Simulation summary

1. orthorhombic Sr2OIBr (space group Ima2, No. 46), +1.5% biaxial strain in the (100) plane: r²SCAN+SOC atomic volume 31 Å3/atom
2. hexagonal Ca2AgCuAs2 (space group P-6m2, No. 187), on the lattice of Sr2AgCuAs2: r2SCAN meta-GGA mean NN distance 2.795 angstrom, average Ca-site bond length (12 nearest neighbors) 3.309 angstrom
3. Ca3ZnN2O (space group P4/mmm): HSE06 hybrid DFT crystal density 3.528 g/cm³, mean NN distance 2.125 angstrom, a 3.532 angstrom, cell length c 8.664 angstrom, mean first-shell distance ⟨R⟩ for the Ca site 2.475 angstrom
4. cubic VPt3 (space group Pm-3m, No. 221): HISS near-Fermi-level density of states (DOS, window half-width ≈ 0.2 eV) 0.349 states/eV per atom, spin polarization near E_F 47.03 %, largest single-site spin moment (m_max) 1.994 μB [lab value: VPt3 (phase not stated): ordered moment 1 μB (for V, 1.7 K, atomically ordered)]
5. T′-phase lanthanum copper oxide, +2% biaxial strain in the (110) plane: r²SCAN+D4 near-Fermi-level density of states (DOS, window half-width ≈ 0.2 eV) 0.108 states/eV per atom, elastic strain energy 10.15 meV/atom, mean in-plane stress σ_∥ (positive = tensile) 5.549 GPa
6. trigonal NaLi2ScP2 (space group P-3m1, No. 164): DFT (PBEsol) polycrystalline shear modulus in the Voigt-Reuss-Hill approximation 40.41 GPa, Hill-averaged Young's modulus 89.81 GPa, C11 130.7 GPa, C12 25.30 GPa, C13 16.34 GPa
7. trigonal ZrVNb2N4 (space group P3m1, No. 156): DFT (PBEsol) near-Fermi-level density of states (DOS, window half-width ≈ 0.2 eV) 0.267 states/eV per atom, polycrystalline shear modulus in the Voigt-Reuss-Hill approximation 180.1 GPa, Hill-averaged Young's modulus 453.6 GPa, C11 564.8 GPa, C12 188.7 GPa, C13 170.1 GPa
8. tetragonal ZrCuIn5 (space group P4/mmm, No. 123): HSE06 hybrid DFT near-Fermi-level density of states (DOS, window half-width ≈ 0.2 eV) 0.431 states/eV per atom
9. rhombohedral SrBi2ZrO6 (space group R3, No. 146): r²SCAN+D3(BJ)-ATM ε_s 36
10. tetragonal ordered K0.5Rb1.5In2PbSn (space group I4mm, No. 107): MACE-MPA-0 (machine-learned potential) atomic volume 38 Å3/atom
11. Sn3Si (space group Pmma): DFT (PBEsol) atomic volume 31 Å3/atom
12. rhombohedral CuInS2 (copper indium disulfide) (space group R3m, No. 160): rSCAN (remark: doubtful: it includes the strain energy of another functional's geometry) total energy with respect to the I-42d structure 73.56 meV/atom